Calculated properties

Formula & System & Method & Shortest interfacial O–Ir bond, adsorbate O to surface Ir [Å] & Shortest interfacial C–Ir bond, adsorbate C to surface Ir [Å] & Longest O-C bond length in the adsorbate [Å] & d_O–H of the adsorbed species [Å] \\
\hline
COOH on F-precovered Ir(211) (12.8 F/nm²) & A = 1.09 nm² & rev-vdW-DF2 & 2.10 & 2.01 & 1.29 & 1.01 \\